DFT results

the aqueous cleavage of the Si-N bond of Si(NH2)3-N(SiH3)2 (a cluster model of silicon nitride) by H2PO4⁻ (3 further explicit waters, etchant at 1 mol/L, associative path) was studied in PBE0-D3(BJ)/SMD//B3LYP-D4 (remark: this method missed its lab check; probably overstates the barrier, as another protonated group would leave first; ωB97M-V's Si-N barriers are far below those from measured etch rates), where its Gibbs energy barrier at 25 °C (largest rise from the reactants or any minimum reached first, even off the path) equals 55.2 kJ/mol and its log10 of the Eyring rate per bond in s⁻¹ (25 °C, 1 mol/L of etchant) equals 3.1.

the aqueous cleavage of the Hf-O bond of Hf(OH)2F-OHf(OH)3 (a cluster model of HfO2) by OH⁻ (3 further explicit waters, etchant at 1 mol/L, hydrolysis) was studied in LC-ωPBE-D3(BJ)/SMD//B3LYP-D4 (remark: this method missed its lab check; the metal has fewer neighbors than in many solids, so may react far more easily than its film; the metal may hold too few waters; ωB97M-V's barriers on metals are below measured ones; forms with a further bridge, which can be much lower, were left out), where its Gibbs energy barrier at 25 °C (largest rise from the reactants or any minimum reached first) equals 57.5 kJ/mol and its log10 of the Eyring rate per bond in s⁻¹ (25 °C, 1 mol/L of etchant) equals 2.7.

the aqueous oxidation of the Ge-Si bond of Ge(SiH3)(OH)2-SiH3 (a cluster model of SiGe) by H2O2 (2 further explicit waters, etchant at 1 mol/L, an alternative to the lowest path found, multistep oxidation) was studied in PBE0-D3(BJ)/SMD//B3LYP-D4 (remark: this method missed its lab check; ωB97M-V's barriers for Ge and SiGe are far above those from measured etch rates), where its Gibbs energy barrier at 25 °C (largest rise from the reactants or any minimum reached first) equals 79.7 kJ/mol.

H$_{3}$PO$_{4}$-mediated water attack that cleaves the Si–O bond of Si(CH$_{3}$)$_{2}$(OH)-OSi(OH)$_{3}$ (a molecular model of a low-κ organosilicate) in aqueous solution (3 extra explicit H2O, [etchant] = 1 M, direct, adduct-free alternative to the lowest pathway found) was studied in LC-ωPBE-D3(BJ)/SMD//B3LYP-D4 (remark: this method missed its lab check), where its Gibbs energy barrier at 25 °C (largest rise from the reactants or any minimum reached first) equals 109.0 kJ/mol.

Within PBE0-D3(BJ)/SMD//B3LYP-D4, the aqueous cleavage of the B-O bond of B(OH)2-OSi(OH)3 (a cluster model of borosilicate glass) by water (helped by H2PO4⁻) (3 additional explicit H₂O, etchant at 1 mol L⁻¹, alternative pathway (associative) rather than the lowest found) (remark: this method missed its lab check) is found to have a Gibbs energy barrier at 25 °C (largest rise from the reactants or any minimum reached first) of 29.2 kJ/mol.

H$_{2}$SO$_{4}$-mediated Si–N bond cleavage in the Si(NH$_{2}$)$_{2}$(OH)-NHSiH$_{3}$ cluster model of SiN_x in water (extra explicit H2O: 3, etchant: 1 mol/L, preassociated, mechanism: associative) was studied in PBE0-D3(BJ)/SMD//B3LYP-D4 (remark: this method missed its lab check; probably overstates the barrier, as another protonated group would leave first; ωB97M-V's Si-N barriers are far below those from measured etch rates), where its Gibbs energy barrier at 25 °C (largest rise from the reactants or any minimum reached first) equals 40.9 kJ/mol and its log10 of the Eyring rate per bond in s⁻¹ (25 °C, 1 mol/L of preassociated etchant) equals 5.6.

H$_{3}$PO$_{4}$-mediated Si–N bond hydrolysis in Si(CH$_{2}$SiH$_{3}$)(OH)$_{2}$–NHSiH$_{3}$ (SiCN cluster model) in water (associative attack at 1 molar etchant, with 3 more water molecules included explicitly) was studied in PBE0-D3(BJ)/SMD//B3LYP-D4 (remark: this method missed its lab check; ωB97M-V's Si-N barriers are far below those from measured etch rates), where its Gibbs energy barrier at 25 °C (largest rise from the reactants or any minimum reached first) equals 43.8 kJ/mol and its log10 of the Eyring rate per bond in s⁻¹ (25 °C, 1 mol/L of etchant) equals 5.1.

the Si(SiH$_{3}$)F$_{2}$-SiH$_{3}$ + ClO⁻ reaction in water (Si–Si bond oxidation, silicon cluster model) (explicit solvation by 3 extra waters, 1 molar etchant, oxidation in more than one elementary step) was studied in r²SCAN-D4/SMD//B3LYP-D4 (remark: this method missed its lab check; rough, as its top isn't a saddle), where its Gibbs energy barrier at 25 °C (largest rise from the reactants or any minimum reached first, even off the path) equals 40.9 kJ/mol and its log10 of the Eyring rate per bond in s⁻¹ (25 °C, 1 mol/L of etchant) equals 5.6.

the aqueous etch step in which water breaks the Si-H bond of SiGe (modeled as the cluster Si(GeH$_{3}$)$_{2}$F-H) (associative pathway in pure water, 3 extra explicit H2O) was studied in PBE0-D3(BJ)/SMD//B3LYP-D4 (remark: this method missed its lab check), where its Gibbs energy barrier at 25 °C (largest rise from the reactants or any minimum reached first) equals 68.0 kJ/mol and its log10 of the Eyring rate per bond in s⁻¹ (25 °C, in pure water) equals 0.9.

Within r²SCAN-D4/SMD//B3LYP-D4, H$_{3}$PO$_{4}$-mediated Si–N bond cleavage in the Si(NHSiH$_{3}$)F$_{2}$-NHSiH$_{3}$ cluster model of SiN_x in water (associative attack at 1 molar etchant, with 3 more water molecules included explicitly) (remark: this method missed its lab check; ωB97M-V's Si-N barriers are far below those from measured etch rates) is found to have a Gibbs energy barrier at 25 °C (largest rise from the reactants or any minimum reached first) of 28.7 kJ/mol and a log10 of the Eyring rate per bond in s⁻¹ (25 °C, 1 mol/L of etchant) of 7.8.

Within LC-ωPBE-D3(BJ)/SMD//B3LYP-D4, HF$_{2}$⁻ attack on a Ge(SiH$_{3}$)F$_{2}$-SiH$_{3}$ cluster representing SiGe with Ge–Si bond rupture in aqueous medium (associative attack at 1 molar etchant, with 3 more water molecules included explicitly) (remark: this method missed its lab check; B3LYP-D4 and ωB97M-V disagree, so the saddle may be misplaced; ωB97M-V's barriers for Ge and SiGe are far above those from measured etch rates) is found to have a Gibbs energy barrier at 25 °C (largest rise from the reactants or any minimum reached first) of 161.8 kJ/mol and a log10 of the Eyring rate per bond in s⁻¹ (25 °C, 1 mol/L of etchant) of -15.6.

Within ωB97M-V/SMD//B3LYP-D4, NH$_{3}$-mediated Ga–N bond hydrolysis in Ga(OH)$_{2}$(H$_{2}$O)–NHGa(OH)$_{2}$(H$_{2}$O) (GaN cluster model) in water (extra explicit H2O: 3, etchant: 1 mol/L, reaction type: hydrolysis) (remark: this method missed its lab check; the metal has fewer neighbors than in many solids, so may react far more easily than its film; the metal may hold too few waters; ωB97M-V's barriers on metals are below measured ones; forms with a further bridge, which can be much lower, were left out) is found to have a Gibbs energy barrier at 25 °C (largest rise from the reactants or any minimum reached first) of 65.1 kJ/mol and a log10 of the Eyring rate per bond in s⁻¹ (25 °C, 1 mol/L of etchant) of 1.4.

the wet-etch step in which aqueous F⁻ breaks the Hf-N bond of Hf(OH)$_{3}$-NH$_{2}$ (a surface cluster model of surface-oxidized hafnium nitride) (3 additional explicit water molecules, 1 M etchant, pathway in which the metal first binds the incoming group) was studied in PBE0-D3(BJ)/SMD//B3LYP-D4 (remark: this method missed its lab check; the metal has fewer neighbors than in many solids, so may react far more easily than its film; the metal may hold too few waters; ωB97M-V's barriers on metals are below measured ones), where its Gibbs energy barrier at 25 °C (largest rise from the reactants or any minimum reached first) equals 42.1 kJ/mol and its log10 of the Eyring rate per bond in s⁻¹ (25 °C, 1 mol/L of etchant) equals 5.4.

Within PBE0-D3(BJ)/SMD//B3LYP-D4, the aqueous cleavage of the Si-O bond of Si(OSiH3)F2-OSiH3 (a cluster model of SiO2) by acetic acid (3 further explicit waters, etchant at 1 mol/L, associative path) (remark: this method missed its lab check) is found to have a Gibbs energy barrier at 25 °C (largest rise from the reactants or any minimum reached first) of 84.3 kJ/mol and a log10 of the Eyring rate per bond in s⁻¹ (25 °C, 1 mol/L of etchant) of -2.0.

B–N bond scission in B(OH)$_{2}$-NHSiH$_{3}$, a molecular model of SiBN, via acidic hydrolysis with H$_{3}$O⁺ in water (3 additional explicit H₂O, etchant at 1 mol L⁻¹, alternative pathway (associative) rather than the lowest found) was studied in LC-ωPBE-D3(BJ)/SMD//B3LYP-D4 (remark: this method missed its lab check), where its Gibbs energy barrier at 25 °C (largest rise from the reactants or any minimum reached first) equals 55.0 kJ/mol.

the aqueous cleavage of the Si-N bond of Si(NHSiH3)2(NH2)-NH2 (a cluster model of silicon nitride) by H3PO4 (3 further explicit waters, etchant at 1 mol/L, an alternative to the lowest path found, associative path) was studied in LC-ωPBE-D3(BJ)/SMD//B3LYP-D4 (remark: this method missed its lab check; rough, as a constrained structure stands in for a saddle; ωB97M-V's Si-N barriers are far below those from measured etch rates), where its Gibbs energy barrier at 25 °C (largest rise from the reactants or any minimum reached first) equals 26.4 kJ/mol.